Li on Mg's site next to N on O's site in MgO [Fm-3m] (charge +1, spin 1/2, about C1 symmetry, nucleus: Mg with 5 O at 2.04 to 2.12 Å and 1 N at 2.32 Å, 2.32 Å from the atom with the most spin, mean of 2 alike) was studied in DD-PBE0 on HSE06 geometries (remark: this charge is never the stable one; the isotropic part lacks core polarization), where its ²⁵Mg isotropic hyperfine coupling constant equals -2.38 MHz and its anisotropic ²⁵Mg hyperfine coupling constant b (A∥ = a + 2b) equals -1.13 MHz.